orthorhombic CsCu2I3 (Cmcm)
functional: r2SCAN+rVV10
density: 5.19 g/cc
cohesion energy: 2.96 eV per atom
measured: density 5.01 g/cm³ (single crystal)

Ca2(CN2)I2 (C2/m)
functional: r2SCAN+rVV10
remark: without LO-TO splitting
highest optical phonon frequency at Γ: 2047 1/cm